DFT results

formula & space group & case & functional & remark & ionization potential [eV] \\
\hline
Re$_{2}$SeTe$_{3}$ & P-1, no. 2 & sheet, layer count 2 & r²SCAN+D3(BJ) & - & 4.88 \\
PdGaO$_{2}$ (palladium gallium oxide) & R-3m, no. 166 & (11-20) face, t$_{film}$ = 5.9 Å & hybrid DFT (HSE06) & - & 5.28 \\
Hf$_{2}$CN$_{4}$ & P-3m1, no. 164 & (11-20) face, t$_{film}$ = 5.3 Å & optB88-vdW & - & 5.12 \\
Mo$_{2}$RuTe$_{4}$ (molybdenum ruthenium telluride) & P-1, no. 2 & (100) face, t$_{film}$ = 13.8 Å & DFT (r2SCAN) & - & 4.72 \\
KCuCl$_{2}$ (potassium copper chloride) & - & (11-20) film, thickness t ≈ 10 Å (ordered-cell indices), Rb substitution at the outermost K sites & HISS & - & 6.87 \\
TiS$_{2}$I$_{2}$ & C2/m, no. 12 & sheet, layer count 3 & HSE06+D3 & - & 6.36 \\
2H-AgAlO$_{2}$ & - & (10-10) face, t$_{film}$ = 7.5 Å & SG4 & - & 5.01 \\
CsCoF3 & P63/mmc & (11-20) surface, 6.2 Å film & r²SCAN+SOC & - & 4.24 \\
Tl$_{2}$PdHgCl$_{6}$ (thallium palladium mercury chloride) & C2/m, no. 12 & (010) face, t$_{film}$ = 10.2 Å & hybrid DFT (HSE06) & - & 7.25 \\
CaFeO3 & Pnma & (100) surface, 5.3 Å film & r²SCAN+rVV10 & - & 6.13 \\
InGa$_{3}$Se$_{3}$S & - & neutral S vacancy in a sheet, 48-atom supercell & optB88-vdW & - & 5.56 \\
tetragonal KBH$_{4}$ & - & (100) face, t$_{film}$ = 9.3 Å & DFT (PBEsol) & - & 6.44 \\
Mg$_{3}$SeTe$_{2}$ & Cc, no. 9 & (010) face, t$_{film}$ = 6.7 Å & DFT (r2SCAN) & - & 5.83 \\
Cs2CuBrCl6 & I4/mmm & (100) surface, 11.2 Å film & DFT (LDA) & - & 6.62 \\
Li2BaSrSb2 & P-3m1 & (11-20) surface, 7.2 Å film & r²SCAN+D3(BJ)-ATM & - & 3.62 \\
IrCs2Cl4Br2(100) surface & I4/mmm, tetragonal & 14.8 Å thick & DFT (r2SCAN) & - & 6.30 \\
TlScGeBr6(11-20) surface & P312, trigonal & 14.0 Å thick & DFT (LDA) & - & 6.66 \\
Sr$_{2}$SiO$_{4}$ & Fddd, no. 70 & (001) face, t$_{film}$ = 12.9 Å & PBEsol+D3(BJ) & - & 5.55 \\
Fr-Zn-Bi compound FrZnBi & P-6m2, no. 187 & (11-20) face, t$_{film}$ = 11.7 Å & hybrid DFT (HSE06) & - & 3.66 \\
In$_{5}$PAs$_{2}$Sb$_{2}$ & I-4m2, no. 119 & (100) face, t$_{film}$ = 6.6 Å & hybrid DFT (HSE06) & - & 4.93 \\
PdS (palladium sulfide) & P4$_{2}$/mmc, no. 131 & (101) face, t$_{film}$ = 9.1 Å & DFT (PBEsol) & - & 5.52 \\
As$_{2}$SSe$_{2}$ & R-3m, no. 166 & sheet, layer count 3 & DFT (LDA) & - & 5.37 \\
GaAl$_{2}$N$_{2}$P & P3m1, no. 156 & (11-20) face, t$_{film}$ = 6.7 Å & HISS & - & 5.74 \\
powellite (CaMoO$_{4}$) & - & (001) face, t$_{film}$ = 5.7 Å & DFT (LDA) & - & 7.66 \\
MgCd3ZnTe5 & R3m & (11-20) surface, 9.0 Å film & DFT (LDA) & - & 5.52 \\
Hg$_{3}$Zn$_{2}$Te$_{5}$ (mercury zinc telluride) & Imm2, no. 44 & (100) face, t$_{film}$ = 8.9 Å & hybrid DFT (HSE06) & - & 5.49 \\
lithium uranium bromide Li2UBr6 & P-31c, trigonal & 2D sheet, 1 ML & rVV10 & not the ground state & 5.66 \\
CrAlSe$_{3}$ (chromium aluminum selenide) & P2$_{1}$/m, no. 11 & sheet, layer count 2 & hybrid DFT (HSE06) & - & 6.16 \\
CsKNa$_{2}$Te$_{2}$ (cesium potassium sodium telluride) & P-3m1, no. 164 & (11-20) face, t$_{film}$ = 10.7 Å & DFT (PBEsol) & - & 3.94 \\
CaHgI2 & R-3m & (11-20) surface, 15.4 Å film & N12 & - & 5.56 \\
WMo$_{4}$Se$_{10}$ (tungsten molybdenum selenide) & Cm, no. 8 & sheet, layer count 2 & rVV10 & doubtful & 5.23 \\
NaHS & R3m & (11-20) surface, 11.1 Å film & DFT (PBEsol) & - & 5.47 \\